Calculated properties

step in which adsorbed MoO(OH)I₂ and adsorbed H react to give adsorbed MoOI₂ and adsorbed H₂O on Mo(111); rev-vdW-DF2 (remark: this method missed its lab check; the barrier may be far too high, as the path may not begin at the reactant's lowest pose; probably too high; only an estimate, as no saddle converged); activation barrier from the separately adsorbed reactants 2.48 eV